Simulation summary

We ran transition-state theory on HSE06-D3(BJ)//r2SCAN+rVV10 on the reaction O-H* + O-InMe(dmp)* → (O)2In(dmp)* + CH4 (later ligand exchange; following O-H* + InMe2(dmp) → O-InMe(dmp)* + CH4; the grafted In is bonded to one O and one OH of the surface; dmp = 3-dimethylaminopropyl) on hydroxylated cubic bixbyite In2O3(111) with 3.4 bridging OH groups per nm² (lateral cell area of 1.78 nm²) (remark: r2SCAN+rVV10 missed its lab check on barriers; a lower path may exist; may be largely strain) and found that its log10 of the rate constant of crossing the barrier in s⁻¹ (100 °C) is -12.4, its log10 of the rate constant of crossing the barrier in s⁻¹ (200 °C) is -6.9, its log10 of the rate constant of crossing the barrier in s⁻¹ (300 °C) is -3.3 and its log10 of the rate constant of crossing the barrier in s⁻¹ (400 °C) is -0.8.
We ran r2SCAN with spin–orbit coupling on orthorhombic Nb5B6 (Cmmm) (a < b setting) (remark: not checked against measurements) and found that its squared Drude plasma energy (along a) is 27.2 eV², its squared Drude plasma energy (along b) is 25.5 eV² and its squared Drude plasma energy (along c) is 22.5 eV².
When V_Be in wurtzite beryllia (P63mc) (spin state with total moment 1 μB for defect charge -1 and 0 μB for defect charge -2) is calculated with DD-r2SCAN (remark: from an extrapolated curve; such barriers missed their lab check, and real ones can be far lower), the classical capture barrier from the configuration-coordinate curves (hole capture at charge -2) is 1.14 eV.
When the gas-phase protolysis TaHCp2Cl2 + HCl → TaCp2Cl3 + H2 is calculated with ωB97M-V//ωB97X-D3(BJ) (remark: this method missed its lab check on activation energies), the activation enthalpy at 298 K (from separated reactants, singlet path) is 96.5 kJ/mol.
We ran HISS on an O vacancy with added H near the interface of amorphous HfO2 on amorphous SiO2 (0.8 Å into the amorphous SiO2 from interface 1) (remark: one site in one model; the passivant doesn't stay bonded at the defect; the same calculation in HSE06 missed its lab check) and found that its transition level above valence band of amorphous HfO2 (+3/+1) is 2.47 eV.
We ran transition-state theory on r2SCAN+rVV10 on an isolated Zr adatom on Mo(211) (remark: this method missed its lab check on barriers; the slab's magnetism may be an artefact) and found that its rate per path of hopping in the second easiest direction (25 °C) is 6.2e-30 s⁻¹, its rate per path of hopping in the second easiest direction (100 °C) is 1.6e-21 s⁻¹, its rate per path of hopping in the second easiest direction (250 °C) is 6.6e-12 s⁻¹ and its rate per path of hopping in the second easiest direction (400 °C) is 1.4e-06 s⁻¹.
We ran DFT (r2SCAN) on diffusion of B-site Zr via B vacancies in cubic BN (boron nitride) (F-43m) (path: the lowest for long-range travel, charge -2) (remark: not checked against measurements) and found that its lowest principal value of the saddle's elastic dipole less the ground state's orientation average (positive if it expands the crystal) is -22.2 eV, its middle principal value of the saddle's elastic dipole less the ground state's orientation average (positive if it expands the crystal) is 6.2 eV and its highest principal value of the saddle's elastic dipole less the ground state's orientation average (positive if it expands the crystal) is 25.9 eV.
We ran r2SCAN on HSE06 geometries on the (Ge_Zr + Nb_Zr) complex in monoclinic zirconium oxide (charge 0, spin 1/2, about C1 symmetry, nucleus: O with 1 Ge at 1.84 Å and 2 Zr at 2.07 to 2.17 Å, 1.84 Å from the atom with the most spin) (remark: this charge is never the stable one; in a test radical the isotropic part was over 25% off the all-electron value) and found that its isotropic ¹⁷O hyperfine coupling a is -52.3 MHz and its axial ¹⁷O hyperfine coupling b (A∥ = a + 2b) is -13.7 MHz.
We ran LAK on r2SCAN geometries on a Zn atom (neighbours O at 1.95, 1.98 and 2.08 Å; H at 1.76 Å; nearest metal Zn at 2.82 Å; 1.76 Å from the defect) at an O vacancy holding one H (charge 0; as H on metal; the missing O was bonded to 1 Ga and 3 Zn; nearest metals Zn at 1.8 Å, Zn at 2.0 Å, Ga at 2.2 Å, Zn at 2.5 Å and Zn at 3.2 Å) in amorphous In-Ga-Zn oxide (In:Ga:Zn = 1:3:6) (remark: a learned potential made the glass; this form is never the stable one in HSE06) and found that its net s spin on the atom (in its PAW sphere) is 0.005 electrons, its net p spin on the atom (in its PAW sphere) is 0.008 electrons and its net d spin on the atom (in its PAW sphere) is 0.003 electrons.
We ran LAK + Landauer transport on Mg at the Σ9 (221)[1-10] symmetric tilt grain boundary in fcc Rh (on Rh sites, solute coverage 1.15 atoms/nm²) (remark: the same calculation in r2SCAN missed its lab check on pure metals' clean boundaries; may not be converged) and found that its specific resistance added to the clean boundary's is 0.060 fΩ m², its specific resistance is 0.457 fΩ m², its mean electron reflection probability is 50.9 % and its Landauer conductance per area is 1.115 ×10¹⁵ S/m².
We ran RPBE on Ti diffusion along the coincidence interface of Mo(110) with Si-terminated 3C-SiC(111) (6:5 supercell match, relative rotation 19.5°, with the strain (2.3% and 0.2%) applied to SiC) (remark: the same calculation in r2SCAN missed its lab check; an idealized interface) and found that its segregation energy from its most stable site in bulk Mo (negative if bound) is -0.15 eV.
When a parallel bilayer of MgCl2 with its upper layer shifted 1/6 of the cell's long diagonal from AbC CaB stacking (sites lettered from the bottom, anions upper-case, AbC AbC at 1/3) is calculated with r2SCAN+rVV10 (remark: not checked against measurements), the energy relative to AbC AbC stacking is 28.86 meV per unit cell and the interlayer spacing between the facing atomic planes is 3.454 Å.
We ran optB88-vdW//rev-vdW-DF2 on iodine transfer from cyclo[CH(SiI2)CHCHCHCH]* to the mixed Mo–Si-terminated tetragonal MoSi2(110) surface, giving cyclo[CH(SiI)CHCHCHCH]* + I* (remark: the same calculation in rev-vdW-DF2 missed its lab check; the saddle has no imaginary mode on a rigid slab) and found that its activation barrier from the adsorbed reactant is 0.53 eV.
When an O atom (bonded to 3 In and 1 Zn at 1.94 to 2.33 Å) in amorphous In-Ga-Zn oxide (In:Ga:Zn = 3:1:1) (defect-free, quenched sample 8) is calculated with r2SCAN with semicore states (remark: such values missed their lab check; a learned potential made the glass), the quadrupole coupling C_Q of ¹⁷O is 3.65 MHz.
When the gas-phase dissociative electron attachment e⁻ + Al(OH)(Me-amd)2 → Al(Me-amd)2⁻ (rearranged) + OH (Me-amd: N,N'-dimethylacetamidinato) is calculated with r2SCAN-D4//ωB97X-D3(BJ) (remark: not checked against measurements), the thermochemical threshold energy at 0 K is 5.28 eV.
When Ho-doped orthorhombic Pbcn HfO2 with 6.25% of cation sites doped and charge-compensating O vacancies on 1.56% of O sites (zero stress, one Hf30Ho2O63 special quasirandom structure (SQS)) is calculated with r2SCAN+rVV10, the mean Bader charge of Ho is 2.21 e, the mean Bader charge of Hf is 2.73 e and the mean Bader charge of O is -1.37 e.
When the (N_O + W_Hf) complex in HfZrO4 (HZO) (Pc) (polar orthorhombic phase, Hf and Zr in alternate (001) planes, charge -1, spin 1, on the O site with 2 Hf and 2 Zr at a mean 2.19 Å, about C1 symmetry) is calculated with hybrid DFT (HSE06), the net spin on all the Hf atoms is 0.03 electrons, the net spin on all the N atoms is 0.07 electrons, the net spin on all the O atoms is 0.33 electrons, the net spin on all the W atoms is 1.50 electrons and the net spin on all the Zr atoms is 0.07 electrons.
When an In atom (neighbours O at 2.05, 2.08, 2.16, 2.26 and 2.35 Å; nearest metal In at 3.18 Å; 2.38 Å from the defect) at an O vacancy (charge +2; the missing O was bonded to 2 In and 1 Ga; nearest metals In at 2.3 Å, In at 2.4 Å, Ga at 3.3 Å, In at 3.4 Å and In at 3.6 Å) in amorphous ternary oxide containing indium and gallium in a mole ratio of 1 to 1 is calculated with HSE06 on r2SCAN geometries (remark: such values missed their lab check, which had only other elements; a learned potential made the glass; the sign means little, as η is near 1), the quadrupole coupling C_Q of ¹¹⁵In is -263 MHz and the field-gradient asymmetry η is 0.89.
We ran r2SCAN+rVV10 on ZrO2 in the tetragonal P42/nmc structure with Al replacing 12.5% of the cations, charge-balanced by vacancies on 3.12% of the O sites (in-plane lattice fixed to the polar phase's (111) plane at +2% biaxial strain, most stable orientation of this phase, one Zr28Al4O62 special quasirandom structure) (remark: this method missed its lab check; the polar phase is strongly distorted; the tetragonal cell is distorted, and is tetragonal only on average) and found that its energy relative to the polar Pca21 film is -21.0 meV per formula unit.
We ran optB88-vdW//rev-vdW-DF2 on the reaction CH3CH2OH* → CH3CHOH* + H* on Ru(0001) precovered with 2.0 CH2CHCHCH2 per nm² (1.02 nm² cell) (remark: the same calculation in rev-vdW-DF2 missed its lab check on clean surfaces' barriers; any barrier to entering the layer is left out) and found that its energy of the transition state relative to the gas-phase reactant is 0.11 eV.
When an O atom (neighbours Ga at 1.98 Å (which has 4 O), Zn at 2.11 Å (4 O), In at 2.12 Å (5 O), Ga at 2.22 Å (5 O); 2.39 Å from the defect) at an O vacancy (charge 0; the missing O was bonded to 3 In and 1 Ga; nearest metals In at 1.5 Å, Ga at 1.8 Å, In at 2.3 Å, In at 2.4 Å and Zn at 3.0 Å) in amorphous phase of In-Ga-Zn-O with 3:1:2 cation stoichiometry (broadened by 1 eV, energy scale aligned to the experimental peak of ZnO) is calculated with LAK with a full core hole on r2SCAN geometries (remark: not checked against measurements; a learned potential made the glass; it may ionize in a larger cell), the peak cross-section of the O K-edge absorption (1st of 3 peaks) is 0.81 Mb, the peak cross-section of the O K-edge absorption (2nd of 3 peaks) is 0.74 Mb and the peak cross-section of the O K-edge absorption (3rd of 3 peaks) is 0.49 Mb.
When Sb_Ni substitutional defect in amorphous Ni55W45 (avg. over sites) is calculated with RPBE on r2SCAN geometries (remark: not checked against measurements; a learned potential made the glass; only 2 sites gave a value; sites were chosen for an easy hop of the host's atom), the binding energy to a neighbouring Ni vacancy (positive if they attract) is 0.25 eV and the barrier to hop into a neighbouring Ni vacancy is 0.63 eV.
When a Ga atom (bonded to 4 O; 3.54 Å from the defect) at interstitial H (charge -1; as H on metal; nearest metals Zn at 1.6 Å, Zn at 2.2 Å, Zn at 2.4 Å, Zn at 2.8 Å and Ga at 2.8 Å) in amorphous Ga-Zn oxide (Ga:Zn = 1:1) is calculated with DFT (r2SCAN) (remark: not checked against measurements; a learned potential made the glass; usually not the lowest form at this charge; includes a lasting rearrangement of the glass; without the cell's charged background, about 0.2 eV higher per unit of positive charge; with the core hole its sign may differ), the initial-state Ga 1s binding-energy shift (relative to its element's mean in the defect-free film) is 0.70 eV and the initial-state Ga 1s binding-energy shift (relative to the same atom without the defect) is 0.28 eV.
We ran PBE0-D3(BJ)//ωB97X-D3(BJ) on the gas-phase dissociative ionization e⁻ + CoCp(CO)(thf) → CoCp(CO) + THF⁺ + 2 e⁻ (thf: tetrahydrofuran) (remark: not checked against measurements; a ground state's spin is unsure) and found that its thermochemical threshold energy at 0 K is 9.49 eV.
When an added F atom (bonded to 1 Si at 1.60 Å; 0.8 Å into the amorphous SiO2 from the Si/SiO2 interface at the channel's lower face) at a Si dangling bond (backed by two Si and one O) with added F (charge 0; 0.1 Å into the amorphous SiO2 from the Si/SiO2 interface at the channel's lower face) in a stack of HfO2/SiO2/Si(001) is calculated with hybrid DFT (HSE06) (remark: one small model of the interface), the intrinsic-atomic-orbital (IAO) charge of F (ground state) is -0.54 e.
When the reaction WH2Cp2* + O* → WH2(cyclo[CCHCHCHCH])(Cp)* + OH* on W(110) is calculated with rev-vdW-DF2, the magnitude of the transition state's imaginary frequency (rigid slab) is 1362 cm-1 and the zero-point correction to the forward barrier is -0.12 eV.
We ran r2SCAN+rVV10 on the band of the As-H stretch of AsH2 bonded to Ge (one mode per cell) at the reacting site after the step AsH3(g) → AsH2* + H* (at two bonded surface atoms (bare Ge and bare Ge)) on otherwise H-passivated (110) surface of Si (A_cell = 1.3 nm²) (remark: the product may have lower forms) and found that its mean length of the stretching bonds is 1.515 Å and its Cartesian force constant between the bond's two atoms (along the bond) is 17.2 eV/Å².
When the (Sc_Al + N_i) complex in AlN (aluminum nitride) (defect charge -3, Cs point symmetry) is calculated with HSE06 at r2SCAN's lattice, the mean distance from N to 3 Al neighbours (for the defect's N, 72-site cell, one k-point) is 1.945 Å.
When an In atom (with a share of the trapped electrons; neighbours O at 2.09, 2.15 and 2.32 Å; nearest metal In at 2.85 Å; 3.81 Å from the defect) at interstitial H (charge -1; as a hydroxyl; nearest metals In at 2.5 Å, In at 2.5 Å, In at 2.6 Å, In at 2.8 Å and In at 3.2 Å) in amorphous ternary oxide containing indium and gallium in a mole ratio of 3 to 1 is calculated with LAK ΔSCF on r2SCAN geometries (remark: not checked against measurements; a learned potential made the glass; metals trap two of the electrons, and in HSE06 such forms are almost never as stable as charge +1; includes a lasting rearrangement of the glass; without the cell's charged background, about 0.2 eV higher per unit of positive charge), the core-level In 3d binding-energy shift (relative to its element's mean in the defect-free film) is -0.12 eV.
We ran hybrid DFT (HSE06) on Ni_Ga in tetragonal GaAlSb2 (P-4m2) (ordered phase of the alloy) (remark: may be too deep; a charge may not be stable; this method missed its lab check on levels) and found that its zero phonon line (hole capture at charge -2) is 0.89 eV, its relaxation energy (hole capture at charge -2) is 0.09 eV, its mean phonon energy (hole capture at charge -2) is 22 meV, its lower bound on the Huang Rhys factor (hole capture at charge -2) is 4.0, its classical barrier to nonradiative capture (hole capture at charge -2) is 1.80 eV and its emission peak if radiative (hole capture at charge -2) is 0.80 eV.
We ran r2SCAN+rVV10 on wurtzite CaO with 8 Be on Ca sites in a 16-formula-unit supercell (single SQS, zero stress, space group P1) (remark: not checked against measurements; the wurtzite cell is probably only metastable; the wurtzite cell's phonons weren't tested) and found that its shortest lattice constant is 3.494 Å, its middle lattice constant is 3.502 Å, its longest lattice constant is 4.941 Å, its volume per formula unit is 23.86 Å³ and its largest displacement from an ideal site is 2.46 Å.
We ran r2SCAN+rVV10 on rev-vdW-DF2 geometries on an ordered monolayer of the sulfonic acid C12H26O3S (R-SO3H → RSO3* + H*, R = dodecyl, H* on a surface anion) on unmodified MgO (100) surface (1-molecule cell, 3.79 molecules/nm²) (remark: not checked against measurements) and found that its reaction energy per molecule (from the uncoated surface and the gas, negative if favourable) is -2.93 eV.